DFT results

Calculations on AlRuMo (I4mm, #107) with HSE06 yield a calculated band gap of 0.00 eV. With HSE06, we obtain for ordered NbAs0.5P0.5 (Pmc21, #26) a volume of 16.9 Å³/atom. Calculations on ordered In0.25Al0.5Ga0.25As0.5Sb0.5 (Pm, #6) ((010) plane strained biaxially by -1.5%) with LDA (remark: doubtful: the gap is so narrow that the bands may be crossed or inverted) yield a calculated smallest direct gap of 0.123 eV. Calculations on Ga2InCo2Mn (I4/mmm, #139) with PBEsol+DMFT yield a largest lasting moment of a d shell in the paramagnet of 2.893 μB and a largest instantaneous moment of a d shell of 3.196 μB. With GW (G₀W₀@HSE06), we obtain for ordered In0.6Ga0.4P0.4Sb0.6 (C2, #5) ((010) plane strained biaxially by -1.6%) a calculated band gap of 1.03 eV. With HSE06, we obtain for AlBiO3 (Cm, #8) a calculated smallest direct gap of 3.872 eV. With HSE06, we obtain for CdPb4STe4 (R3m, #160) ([11-20]–[1-100] shear strain: +1.2%) a calculated band gap of 0.94 eV. Calculations on Cu3NiSc4 (P4/mmm, #123) with PBEsol yield a lowest optical phonon at the zone centre (negative if imaginary) of 74.57 cm⁻¹, a resistivity from phonons at 300 K (in the basal plane) of 20.11 μΩ cm, a resistivity from phonons at 300 K (along c) of 22.61 μΩ cm, an electron-phonon coupling constant λ of 0.420 and an electrons' mean free path at 300 K of 4.535 nm. With PET-OMat-S+D3(BJ) (machine-learned potential), we obtain for Mg2HgZn2Se5 (R3m) (+2% uniaxial strain along [11-20]) a lowest optical phonon at the zone centre (negative if imaginary) of 19.74 cm⁻¹. Calculations on ordered Zr0.5Ti0.5S2 (P-1, #2) with r2SCAN yield a formation energy of -1.55 eV/atom. With LDA, we obtain for LaCaTeSe (R3m, #160) a formation energy of -1.83 eV/atom. With HSE06, we obtain for Cd2CuAs2O8 (P-1, #2) a lattice constant a of 5.027 Å, a lattice constant b of 5.755 Å, a lattice constant c of 7.048 Å, a density of 5.189 g/cm³, a mean distance to the nearest neighbour of 1.784 Å and a mean distance from Cd to its 5 nearest neighbours of 2.272 Å. Calculations on MnO (Cmc21) (-1% biaxial strain in the (001) plane) with vdW-DF-cx yield a magnetic moment of 0.00 μB/atom. Calculations on GaAgP2S6 (C2, #5) with HSE06+D3(BJ) yield an electron effective mass of 0.37 m_e. With mBEEF, we obtain for Al3BP3As (Pmm2) (+1.5% biaxial strain in the (001) plane) an energy relative to the unstrained cell of 4.166 meV/atom and a mean in-plane stress, positive in tension of 2.416 GPa. With LAK, we obtain for W2NbB2 (P4/mbm) a volume of 12.1 Å³/atom.